transition-state theory on RPBE with r2SCAN+rVV10's prefactor predicts that a single Cu adatom on Al(111) with Zn in a quarter of its top layer (remark: not checked against measurements; the added element's arrangement is assumed; the prefactor is assumed, and may be tenfold off) has an exchange frequency per pathway with a surface atom at 25 °C of 2.5e+09 s⁻¹, an exchange frequency per pathway with a surface atom at 100 °C of 1e+10 s⁻¹, an exchange frequency per pathway with a surface atom at 250 °C of 5.3e+10 s⁻¹ and an exchange frequency per pathway with a surface atom at 400 °C of 1.3e+11 s⁻¹.
transition-state theory on r2SCAN+rVV10 gives an isolated Co adatom on Cu(111) with 25% Bi in the top layer (remark: not checked against measurements; the added element's arrangement is assumed; the prefactor is assumed, and may be tenfold off) an exchange frequency per pathway with a surface atom at 25 °C of 0.20 s⁻¹, an exchange frequency per pathway with a surface atom at 100 °C of 88 s⁻¹, an exchange frequency per pathway with a surface atom at 250 °C of 89000 s⁻¹ and an exchange frequency per pathway with a surface atom at 400 °C of 4.1e+06 s⁻¹.